{"compound": "Nb5W4Al", "space_group": "P4/mmm, #123", "method": "PBEsol", "remark": "without LO-TO splitting", "maximum zone-center phonon frequency (no LO-TO splitting) [cm-1]": 326}
{"compound": "BaSnCuSe3", "space_group": "P21/m", "method": "MACE-MPA-0 (machine-learned potential)", "V/N [Å³ per atom]": 28.4}
{"compound": "TaNbAsP", "space_group": "Cc, #9", "system": "neutral missing Nb atom (site 1 of 2), 32 atoms/cell", "method": "HSE06", "theoretical gap between the highest occupied and lowest unoccupied levels [eV]": 0.000}
{"compound": "Ag2Ga2GeO6", "space_group": "C2/m, #12", "method": "PBEsol", "remark": "doubtful", "relative permittivity ε_r (electronic contribution, averaged over directions)": 4.465, "static refractive index n(0) averaged over directions": 2.113}